Calculated properties

| Crystal | Case | Theory | Remark | min. E$_{seg}$, E(most stable segregation site) − E(most stable site in bulk Rh) [eV] |
|---|---|---|---|---|
| Ti at the Σ3(111)[1-10] coherent twin boundary in fcc Rh | solute coverage 1.33 atoms/nm² | r²SCAN | this method missed its lab check | -0.10 |